First-principles data

MoAlO4 in Cmmm; r2SCAN+U; elastic stiffness constant C44: 163 GPa; elastic stiffness constant C55: 128 GPa; elastic stiffness constant C66: 75.8 GPa
Rb2LiDyBr6 in Fm-3m; r2SCAN+rVV10; elastic stiffness constant C11: 39.5 GPa; elastic stiffness constant C12: 14.4 GPa; elastic stiffness constant C44: 12.3 GPa
InSrBa2 in P4mm; r2SCAN; elastic stiffness constant C11: 28.1 GPa; elastic stiffness constant C12: 7.2 GPa; elastic stiffness constant C13: 8.2 GPa; elastic stiffness constant C33: 27.8 GPa; elastic stiffness constant C44: 9.1 GPa; elastic stiffness constant C66: 11.4 GPa
TaPdPt4 in C2/m; r2SCAN; elastic stiffness constant C11: 350 GPa; elastic stiffness constant C12: 228 GPa; elastic stiffness constant C13: 180 GPa; elastic stiffness constant C22: 359 GPa; elastic stiffness constant C23: 219 GPa; elastic stiffness constant C33: 372 GPa
Nb2S9 in P-1; r2SCAN+rVV10; elastic stiffness constant C11: 46.1 GPa; elastic stiffness constant C12: 16.2 GPa; elastic stiffness constant C13: 16.6 GPa; elastic stiffness constant C22: 35.5 GPa; elastic stiffness constant C23: 23.7 GPa; elastic stiffness constant C33: 38.5 GPa
NiMnSbO6 in P-31c; r2SCAN+U; elastic stiffness constant C11: 321 GPa; elastic stiffness constant C12: 137 GPa; elastic stiffness constant C13: 95.7 GPa; elastic stiffness constant C33: 197 GPa; elastic stiffness constant C44: 54.5 GPa; elastic stiffness constant C15: -22.3 GPa
C16H20N8O8Zn in P-1; r2SCAN+rVV10; elastic stiffness constant C11: 26.1 GPa; elastic stiffness constant C12: 17.8 GPa; elastic stiffness constant C13: 16.6 GPa; elastic stiffness constant C22: 42.5 GPa; elastic stiffness constant C23: 24.0 GPa; elastic stiffness constant C33: 24.0 GPa
AgFeSc2C in P4/mmm; r2SCAN; elastic stiffness constant C11: 242 GPa; elastic stiffness constant C12: 38.9 GPa; elastic stiffness constant C13: 52.0 GPa; elastic stiffness constant C33: 299 GPa; elastic stiffness constant C44: 48.7 GPa; elastic stiffness constant C66: 51.7 GPa
K3SiTe3 in C2/m; r2SCAN+rVV10; elastic stiffness constant C44: 13.8 GPa; elastic stiffness constant C55: 13.8 GPa; elastic stiffness constant C66: 6.4 GPa; elastic stiffness constant C15: 4.2 GPa; elastic stiffness constant C25: -0.3 GPa; elastic stiffness constant C35: 2.6 GPa
Co3MnP4 in Pm; r2SCAN; elastic stiffness constant C46: -1.1 GPa
GaAgY2 in Fm-3m; r2SCAN; elastic stiffness constant C11: 114 GPa; elastic stiffness constant C12: 51.9 GPa; elastic stiffness constant C44: 39.6 GPa
InZn5Ca2 in Cmcm; r2SCAN; elastic stiffness constant C44: 14.7 GPa; elastic stiffness constant C55: 34.9 GPa; elastic stiffness constant C66: 23.7 GPa
Al5Rh4Mn in P4/mmm; r2SCAN; elastic stiffness constant C11: 318 GPa; elastic stiffness constant C12: 97.2 GPa; elastic stiffness constant C13: 129 GPa; elastic stiffness constant C33: 240 GPa; elastic stiffness constant C44: 125 GPa; elastic stiffness constant C66: 116 GPa
Ni3PtO8B2 in C2/m; r2SCAN+U; elastic stiffness constant C11: 311 GPa; elastic stiffness constant C12: 99.4 GPa; elastic stiffness constant C13: 122 GPa; elastic stiffness constant C22: 279 GPa; elastic stiffness constant C23: 122 GPa; elastic stiffness constant C33: 356 GPa
InAuHf4N2 in P-6m2; r2SCAN; elastic stiffness constant C11: 297 GPa; elastic stiffness constant C12: 93.0 GPa; elastic stiffness constant C13: 117 GPa; elastic stiffness constant C33: 299 GPa; elastic stiffness constant C44: 96.9 GPa
Li4Mn3VP4O16 in Pm; r2SCAN+U; elastic stiffness constant C44: 48.6 GPa; elastic stiffness constant C55: 51.8 GPa; elastic stiffness constant C66: 40.6 GPa; elastic stiffness constant C15: -0.8 GPa; elastic stiffness constant C25: -2.5 GPa; elastic stiffness constant C35: 0.6 GPa
TaZrLaN3 in P21/m; r2SCAN; elastic stiffness constant C11: 455 GPa; elastic stiffness constant C12: 117 GPa; elastic stiffness constant C13: 129 GPa; elastic stiffness constant C22: 366 GPa; elastic stiffness constant C23: 143 GPa; elastic stiffness constant C33: 423 GPa
VUC2 in Pnma; r2SCAN; elastic stiffness constant C44: 151 GPa; elastic stiffness constant C55: 159 GPa; elastic stiffness constant C66: 150 GPa
Zn8La3 in Immm; r2SCAN; elastic stiffness constant C44: 32.0 GPa; elastic stiffness constant C55: 29.2 GPa; elastic stiffness constant C66: 20.6 GPa
In2Zn4Zr3 in C2/m; r2SCAN; elastic stiffness constant C46: 5.3 GPa
Zn8Ag2Ir in Immm; r2SCAN; elastic stiffness constant C44: 54.7 GPa; elastic stiffness constant C55: 60.0 GPa; elastic stiffness constant C66: 16.7 GPa
Al3Cu2Sr4 in C2/m; r2SCAN; elastic stiffness constant C11: 39.7 GPa; elastic stiffness constant C12: 23.9 GPa; elastic stiffness constant C13: 18.0 GPa; elastic stiffness constant C22: 68.6 GPa; elastic stiffness constant C23: 16.6 GPa; elastic stiffness constant C33: 44.0 GPa
PdBa4 in I4/mmm; r2SCAN+rVV10; elastic stiffness constant C11: 26.2 GPa; elastic stiffness constant C12: 8.8 GPa; elastic stiffness constant C13: 6.5 GPa; elastic stiffness constant C33: 14.8 GPa; elastic stiffness constant C44: 7.9 GPa; elastic stiffness constant C66: 9.2 GPa
LaCoHf2N4 in Cmcm; r2SCAN; elastic stiffness constant C11: 411 GPa; elastic stiffness constant C12: 119 GPa; elastic stiffness constant C13: 108 GPa; elastic stiffness constant C22: 408 GPa; elastic stiffness constant C23: 128 GPa; elastic stiffness constant C33: 350 GPa
AgMg3Ba in P21/m; r2SCAN; elastic stiffness constant C44: 9.3 GPa; elastic stiffness constant C55: 19.9 GPa; elastic stiffness constant C66: 4.0 GPa; elastic stiffness constant C15: -1.7 GPa; elastic stiffness constant C25: -5.5 GPa; elastic stiffness constant C35: 2.6 GPa
AlGaNi2Mg4 in P-6m2; r2SCAN; elastic stiffness constant C11: 151 GPa; elastic stiffness constant C12: 70.6 GPa; elastic stiffness constant C13: 41.6 GPa; elastic stiffness constant C33: 100 GPa; elastic stiffness constant C44: 58.1 GPa
Mg2La2Sb3 in C2/m; r2SCAN+rVV10; elastic stiffness constant C11: 87.4 GPa; elastic stiffness constant C12: 30.5 GPa; elastic stiffness constant C13: 33.5 GPa; elastic stiffness constant C22: 95.0 GPa; elastic stiffness constant C23: 42.2 GPa; elastic stiffness constant C33: 76.4 GPa
InIr2RhMg2Y3 in Amm2; r2SCAN; elastic stiffness constant C44: 31.2 GPa; elastic stiffness constant C55: 45.9 GPa; elastic stiffness constant C66: 50.6 GPa
Sn4PtRhSr2 in Amm2; r2SCAN; elastic stiffness constant C11: 100 GPa; elastic stiffness constant C12: 74.5 GPa; elastic stiffness constant C13: 33.0 GPa; elastic stiffness constant C22: 125 GPa; elastic stiffness constant C23: 39.4 GPa; elastic stiffness constant C33: 74.3 GPa
PbS in P21/m; r2SCAN+rVV10; elastic stiffness constant C46: 1.1 GPa
Al5IrTi in P4/mmm; r2SCAN; elastic stiffness constant C11: 243 GPa; elastic stiffness constant C12: 51.5 GPa; elastic stiffness constant C13: 83.1 GPa; elastic stiffness constant C33: 230 GPa; elastic stiffness constant C44: 74.5 GPa; elastic stiffness constant C66: 52.9 GPa
Cu7S4 in Pnma; r2SCAN; elastic stiffness constant C11: 129 GPa; elastic stiffness constant C12: 65.2 GPa; elastic stiffness constant C13: 79.5 GPa; elastic stiffness constant C22: 127 GPa; elastic stiffness constant C23: 77.0 GPa; elastic stiffness constant C33: 111 GPa